DFT results

When tetragonal Ag$_{2}$CeCsF$_{8}$ (space group I422) is calculated with HSE06 hybrid DFT, the theoretical single-spin-channel band gap is 3.02 eV.